DFT results

Calculations on Sc3InGa2N6 in Cm ((001) biaxial strain, ε = -0.75%) with PBEsol yield a longest Ga bond length in the first coordination shell of 2.203 angstrom and a strain perpendicular to the (001) plane of 0.786 %.
With PBEsol, we obtain for InGa2N3 in Cmc21 a longest Ga bond length in the first coordination shell of 1.975 angstrom.